Calculated properties

Within r²SCAN on HSE06 geometries, Cl on C's site next to vanadium (V, which isn't a vacancy) on Si's site in 4H-SiC (P63mc) (4H polytype, charge +3, spin 1/2, on the quasi-cubic site of C and the quasi-cubic site of Si, about Cs symmetry, nucleus: C with 4 Si at 1.85 to 1.89 Å, 3.96 Å from the atom with the most spin, mean of 2 alike) (remark: in a test radical the isotropic part was over 25% off the all-electron value) is found to have an A_iso(¹³C) of 9.62 MHz and a dipolar part of the ¹³C hyperfine interaction, (A∥ − A_iso)/2 of 1.18 MHz.